DFT results

formula  system  theory  remark  result
hexafluorobutadiene adsorbed on Si(110), with one H on each top Si atom  molecular adsorbate, areal density 0.80 nm⁻²  r²SCAN+rVV10  -  substrate deformation energy E_def,sub 0.00 eV; adsorbate strain energy (distortion/interaction analysis) 0.00 eV; interaction energy (E_int) of the distorted fragments, adsorbate and surface -0.33 eV; Ec^nl contribution to E_ads -0.24 eV
AlCl3 on clean Rh(111)  molecular adsorbate, areal density 1.01 nm⁻²  r²SCAN+rVV10  at best metastable, as a reacted form is lower in r2SCAN+rVV10  substrate deformation energy E_def,sub 0.13 eV; adsorbate strain energy (distortion/interaction analysis) 1.41 eV; interaction energy (E_int) of the distorted fragments, adsorbate and surface -4.05 eV; Ec^nl contribution to E_ads -0.54 eV; change in zero-point energy upon adsorption 0.01 eV; highest harmonic wavenumber of the adsorbate 519 1/cm